Calculated properties

Crystal; Symmetry; System; Functional; Remark; Density of states within about 0.2 eV of the Fermi level [states/eV per atom]
Ca1 N6 Y3 Zr2 (100); C2/m; film 21.3 angstroms in thickness; r²SCAN+rVV10+SOC; -; 0.137
Ga2 Hf1 Zr2; P4/mbm; -; r2SCAN meta-GGA; -; 1.082
Nb1 Rh1 (010); P2₁/m; film 9.1 angstroms in thickness; HSE06 hybrid DFT; -; 0.805
Rh3Cu; I4/mmm; (100) surface, 3.7 Å film; HSE06 hybrid DFT; -; 0.959
Au5 La4 Y1 (101); P4/mmm; film 14.4 angstroms in thickness; WC; -; 0.863
Pd4 Sc2 Y1 Zn1 (112̄0); R3̄m; film 6.8 angstroms in thickness; DFT (PBEsol); -; 0.660
In1 P1 Y2 (112̄0); R3̄m; film 7.7 angstroms in thickness; DFT (PBEsol); -; 0.704
Mo1 Pt1 (101); P4/mmm; film 4.5 angstroms in thickness; LDA (VWN); doubtful; 1.207